Simulation summary

rev-vdW-DF2 gives a sheet of PbSnS2 in P21/m (3 layers) a hole effective mass (harmonic mean over directions) of 0.388 m_e.